DFT results

O vacancy decorated with 2 H atoms near the amorphous La2O3/amorphous HfO2 interface, 0.5 Å deep in a-HfO2, measured from interface 1 by DFT-HSE06 (remark: one site in one model; not checked against measurements) -> binding energy (positive if bound) relative to 2 separate atoms of interstitial H 3.5 Å into the amorphous HfO2 (Fermi level at the CBM of amorphous La2O3) -0.06 eV